First-principles data

Calculations on Al(Me-amd)Cl adsorbed on Al/Cu-terminated η2-CuAl(001) (axes b < c < a) (Me-amd: N,N'-dimethylacetamidinate) with r2SCAN+rVV10//rev-vdW-DF2 (remark: the same calculation in rev-vdW-DF2 missed its lab check) yield a formation energy relative to Al(s), CH4(g), NH3(g), HCl(g) and H2(g) of 0.56 eV.
Calculations on the vapor-phase oxidative addition (OA) step Pt(CH3)2(CO)2 + GeH4 → PtH(GeH3)(CH3)2(CO)2 with r2SCAN-D4//ωB97X-D3(BJ) (remark: the same calculation in ωB97M-V missed its lab check on activation energies) yield an enthalpy of activation at 298 K (singlet pathway, from separated reactants) of 77.9 kJ mol⁻¹.